Calculated properties

Task: estimate the HSE06 result for orthorhombic KNa<sub>2</sub>AuO<sub>2</sub> (space group Pnnm, orthorhombic).
Answer: calculated minimum direct band gap 3.61 eV, calculated band gap with SOC 3.46 eV and calculated minimum direct band gap with spin-orbit coupling 3.49 eV

Q: What does r2SCAN+U give for triclinic La<sub>2</sub>ZnMoO<sub>6</sub> (space group P-1, triclinic)?
A: The second-order elastic constant C<sub>45</sub> is -0.8 GPa, the second-order elastic constant C<sub>46</sub> is 10.4 GPa and the second-order elastic constant C<sub>56</sub> is -5.1 GPa.